Formula, Space group, System, Theory, Remark, Result
Ti8Ru3Pd, P4/mmm, -, DFT-r2SCAN, -, elastic constant C33 239.2 GPa; elastic constant C44 81.79 GPa; Poisson's ratio (Hill average) 0.289; longitudinal speed of sound in a polycrystal 6.221 km/s; transverse speed of sound in a polycrystal 3.386 km/s; elastic Debye temperature 452.6 K
1T-NbS2, -, under uniaxial strain of +1% in the [11-20] direction, vdW-DF, -, density of states within about 0.2 eV of the Fermi level 0.648 states/eV per atom; mean Fermi velocity 4.188 10⁵ m/s
ordered InSe1.25S0.75, Cm, "Cm configuration, 52% heteroatomic pairs", DFT (LDA), doubtful: it includes the strain energy of another functional's geometry, formation energy -0.44 eV per atom
YGaN2, C2/m, -, SevenNet-l3i5+D3(BJ) (machine-learned potential), -, formation energy -0.97 eV per atom
CaBi2ZrO6, R3, -, SevenNet-0 (machine-learned potential), -, bulk modulus 69 GPa
InSmTeSe, R3m, -, DFT-HSE06, -, magnetic moment 1.43 μB per atom
LaFe2Ga, P63/mmc, -, LAK, -, density of states within about 0.2 eV of the Fermi level 0.527 states/eV per atom; spin polarisation near the Fermi level -1.19 %; largest spin moment on one atom 2.743 μB
Rb2CaMgSb2, P-4m2, -1% uniaxial strain along [001], MS2, -, computed smallest direct gap 1.636 eV
MgSn5O6, P4mm, +1% biaxial strain in the (001) plane, r2SCAN+D3(BJ), -, computed smallest direct gap 1.679 eV
CdK2Cs2AsP, R-3m, "R-3m configuration, 0% heteroatomic pairs", DFT-PBEsol, -, formation energy -0.36 eV per atom
ordered AlAs0.75Sb0.25, R3m, under uniaxial strain of -1% in the [0001] direction, DFT (LDA), -, computed smallest direct gap 0.731 eV
IrPTe, Pmn21, -, WC, doubtful: it includes the strain energy of another functional's geometry, formation energy -0.51 eV per atom
VNb2ZrN4, P2/m, "spin-polarized, FM", DFT-r2SCAN, -, density of states within about 0.4 eV of the Fermi level 0.426 states/eV per atom; spin polarisation near the Fermi level 24.31 %; largest spin moment on one atom 1.941 μB
NaLiSc2S4, P3m1, at 8 GPa, GW (G0W0@r2SCAN), -, computed band gap 2.80 eV
Co2RhMgC, P4/mmm, -, DFT-PBEsol, -, density of states within about 0.2 eV of the Fermi level 0.669 states/eV per atom; spin polarisation near the Fermi level -56.27 %; largest spin moment on one atom 0.509 μB; magnetocrystalline anisotropy (positive for an easy axis) -0.038 meV/atom; magnetocrystalline anisotropy per volume (positive for an easy axis) -0.539 MJ/m³; orbital moment of the most magnetic element 0.004 μB
Al3Co2, P-3m1, -, SevenNet-0 (machine-learned potential), -, bulk modulus 131 GPa